Calculated properties

Compound  System  Theory  Remark  Result  experimental value
ZnSnSb$_{2}$(110)/InGaSb$_{2}$(100) [zincblende (110)] stack  -  r2SCAN+rVV10  not checked against measurements  ΔE$_{v}$ (ZnSnSb$_{2}$ relative to InGaSb$_{2}$) 0.03 eV; ΔE$_{c}$ (ZnSnSb$_{2}$ relative to InGaSb$_{2}$) 0.23 eV  -
I41/amd Sn(110) on I-42d AgInSe2(110)  -  r2SCAN+rVV10  -  shortest interatomic distance across the interface 2.66 angstrom; interface dipole -0.34 eV  -
Cr$_{2}$AlC(10$\bar{1}$0) contact to SrBi$_{2}$Ta$_{2}$O$_{9}$(110)  -  r2SCAN+rVV10 with HSE06 band edges  this method failed a lab check: a barrier's change between two metals on one substrate  n-type Schottky barrier height 0.18 eV; p-type Schottky barrier height 3.56 eV  -
a-Al$_{2}$O$_{3}$–Ir$_{3}$Ru interface  -  r2SCAN meta-GGA  a learned potential made the glass; this method failed a lab check: effective work function on HfO₂  Φ$_{m}$,eff 4.995 eV  -
YGe(010)/SrCaGe(001)  -  r2SCAN+rVV10  this method failed a lab check: work of separation  work of separation (WoS) 1.21 J m⁻²  -
ZnO(0001) with a ReO$_{3}$ overlayer  -  r2SCAN with HSE06 band edges  this method failed its lab check  n-type Schottky barrier height -0.65 eV; p-type Schottky barrier height 3.15 eV  -
CuAu(101)/ZnTiO$_{3}$(10$\bar{1}$4)  -  r2SCAN+rVV10 with HSE06 band edges  -  n-type Schottky barrier height 1.51 eV  -
NdPO$_{4}$(001)/Ag$_{3}$PS$_{4}$(100)  -  r2SCAN+rVV10  -  work of separation (WoS) 0.78 J m⁻²; shortest interatomic distance across the interface 2.39 angstrom; interface dipole -0.40 eV  -
R-3m Bi(0001) on Pm-3m LaZn(111)  -  r2SCAN+rVV10  -  work of separation (WoS) 1.82 J m⁻²; shortest interatomic distance across the interface 2.68 angstrom; work function of Bi minus that of LaZn 1.69 eV  -
NaNO$_{3}$(0001)/OsSb$_{2}$(110)  -  r2SCAN+rVV10  -  work of separation (WoS) 0.27 J m⁻²; shortest interatomic distance across the interface 2.55 angstrom; interface dipole 0.01 eV  -
Cd$_{0.9375}$Hg$_{0.0625}$S/AlSb$_{0.625}$As$_{0.375}$ interface (substrate: InP(110))  -  HSE06 + spin-orbit coupling  this method failed a lab check: barrier for electrons  ΔE$_{c}$ (AlSb0.625As0.375 relative to Cd0.9375Hg0.0625S) 0.957 eV  -
β-Ga$_{2}$O$_{3}$(010) with a Pd overlayer  -  r2SCAN with HSE06 band edges  this method failed its lab check  n-type Schottky barrier height 1.43 eV; p-type Schottky barrier height 2.76 eV  Pd on Ga2O3 (β): Schottky barrier for electrons = 1.28 eV (single crystal, (010) face, 300 K, C-V)
In0.125Al0.4375Ga0.4375P0.875Sb0.125/MgS0.875Te0.125 on Ge(110)  -  HSE06 + spin-orbit coupling  -  ΔE$_{v}$ (In$_{0.125}$Al$_{0.4375}$Ga$_{0.4375}$P$_{0.875}$Sb$_{0.125}$ relative to MgS$_{0.875}$Te$_{0.125}$) 1.465 eV; calculated energy gap of In$_{0.125}$Al$_{0.4375}$Ga$_{0.4375}$P$_{0.875}$Sb$_{0.125}$ 1.760 eV; calculated energy gap of MgS$_{0.875}$Te$_{0.125}$ 3.439 eV  -
a-Al$_{2}$O$_{3}$–crystalline Ir$_{3}$Ti interface  -  r2SCAN meta-GGA  a learned potential made the glass; this method failed its lab check  Φ$_{m}$,eff 4.888 eV  -
bilayer LuAgP2Se6  -  r2SCAN+rVV10  this method failed a lab check: work of separation  reversible work of separation per unit interface area 0.255 J m⁻²  -
InAlP$_{2}$(001) with a Ca overlayer  -  r2SCAN meta-GGA  -  interfacial energy γ -2.59 J m⁻²  -
Ge(100)/ZnSnP$_{2}$(100) stack, coincidence cell 2  -  r2SCAN+rVV10  this method missed its lab check  ΔE$_{v}$ (Ge relative to ZnSnP$_{2}$) 0.66 eV; ΔE$_{c}$ (Ge relative to ZnSnP$_{2}$) -0.26 eV  -
AlInN$_{2}$(010) [wurtzite (10-10)]/TlF(100)  -  r2SCAN+rVV10  -  work of separation (WoS) 0.57 J m⁻²; shortest interatomic distance across the interface 2.77 angstrom; interface dipole 0.73 eV  -
Rh(111)/graphite-structured C(0001)  -  r2SCAN+rVV10  -  interface spacing 2.24 angstrom  -
YPt$_{2}$(110)/LuRh$_{2}$(110)  -  r2SCAN+rVV10  -  work of separation (WoS) 4.37 J m⁻²; shortest interatomic distance across the interface 2.64 angstrom; work function of YPt$_{2}$ minus that of LuRh$_{2}$ -1.22 eV  -
Si(001)/Ti$_{5}$Si$_{3}$(10$\bar{1}$1) heterointerface with Ge atoms occupying Si sites  1.69×10¹⁴ atoms/cm²  r2SCAN meta-GGA  an idealized interface; this method failed its lab check  electron Schottky barrier height shift, doped minus undoped -0.01 eV  -
Si(110) with a Pt$_{2}$Ga$_{3}$ overlayer  -  r2SCAN with HSE06 band edges  this method failed its lab check  n-type Schottky barrier height 0.68 eV; p-type Schottky barrier height 0.44 eV  -
a-Al$_{2}$O$_{3}$–crystalline MgTa interface, interfacial oxygen 7 nm⁻²  -  r2SCAN meta-GGA  a learned potential made the glass; this method failed its lab check  Φ$_{m}$,eff 3.373 eV  -
Y$_{2}$Ge$_{2}$O$_{7}$(001)/BaS$_{3}$(001)  -  r2SCAN+rVV10  -  shortest interatomic distance across the interface 2.59 angstrom  -